Compound  Space group  Case  Method  Remark  Result
Pt5Ru2Ge2Si2  P3m1, trigonal  -  GGA-PBEsol  -  crystallographic density D_x 13.55 g/cm^3; mean nearest-neighbour distance 2.485 angstrom; cell parameter a 4.066 angstrom; length of lattice vector c 11.80 angstrom; mean interatomic distance between platinum and its 11 nearest neighbouring atoms 2.799 angstrom
GaInNSb  R3m, rhombohedral  -  PW91  without LO-TO splitting  maximum zone-center phonon frequency (no LO-TO splitting) 510 1/cm
BN(110)  F-43m, cubic  slab thickness = 7.7 Å  GGA-PBEsol  -  valence band maximum below the vacuum level 6.6 eV
HgSn3  P63/mmc  (0001) surface, 8.2 Å film  GGA-PBE  doubtful  DOS within ~0.2 eV of E_F 0.553 states/eV per atom
AlOCl  Pmmn, orthorhombic  F-on-O substitution, 1 out of 8  DFT-LDA  -  net magnetic moment of the simulation cell (spin only) 1 μB; maximum atom-resolved spin moment 0.250 μB
Si2CGe(110)  Pmn2_1, orthorhombic  slab thickness = 12.7 Å  vdW-DF-C09  -  valence band maximum below the vacuum level 4.7 eV
MgHgSeTe  R3m  -  GGA-PBEsol  -  average volume per atom 30 Å³ per atom
CdTe(110)  -  slab thickness = 9.4 Å  GGA-PBE  -  mean nearest-neighbour distance 2.813 angstrom; z_max − z_min of the slab's atomic positions 7.485 angstrom; shortest interatomic distance 2.807 angstrom